Crystal; Space group; Case; Functional; Remark; Activation energy for CH₄* dissociation (ML potential energies and geometries) [eV]; CH₄ dissociation TS energy from a machine-learning potential on structures it optimized [eV]
Ti5Re3Ru; I4mm; (110) surface; PET-MAD, on structures that it relaxed and DFT didn't; on (110), next to Re and Ti; 0.23; -0.06
Ta₂V₃Si; P6₃/mmc; (112̄0) face; PET-MAD, on structures that it relaxed and DFT didn't; on (11−20), next to V; 0.41; -0.03